First-principles data

| Crystal | Symmetry | System | Functional | Remark | Result |
|---|---|---|---|---|---|
| LaScO2S | P4mm | free holes | HSE06+SOC | - | thermoelectric power (TEP) at 900 K with doping of 1e+18 per cubic centimetre 722 uV/K; thermoelectric power (TEP) at 900 K with doping of 1e+19 per cubic centimetre 525 uV/K; thermoelectric power (TEP) at 900 K with doping of 1e+20 per cubic centimetre 331 uV/K; thermoelectric power (TEP) at 900 K with doping of 1e+21 per cubic centimetre 160 uV/K |
| double perovskite NaLaMgTeO6 | - | free holes | r²SCAN+SOC | - | maximum power factor divided by relaxation time at 300 K 21 ×10¹⁰ W/(m K² s); maximum power factor divided by relaxation time at 600 K 33 ×10¹⁰ W/(m K² s); maximum power factor divided by relaxation time at 900 K 36 ×10¹⁰ W/(m K² s) |
| MnCrO3 | P-1 | - | r²SCAN+U | - | phonon free energy F_ph(50 K) 74 meV per atom; phonon free energy F_ph(100 K) 73 meV per atom; phonon free energy F_ph(200 K) 67 meV per atom; phonon free energy F_ph(298 K) 55 meV per atom; phonon free energy F_ph(600 K) -17 meV per atom; phonon free energy F_ph(1000 K) -168 meV per atom |
| Pb9TiO11 | P4 | - | r²SCAN+rVV10 | has imaginary modes | lowest phonon frequency ω_min (imaginary shown as negative) -47 1/cm; highest phonon frequency ω_max 806 1/cm; ω_LO,max at Γ 755 1/cm |